| crystal | symmetry | method | calculated bandgap energy [eV] |
|---|---|---|---|
| trigonal ZnCoO2 | P3m1, no. 156 | r2SCAN+U | 1.2 |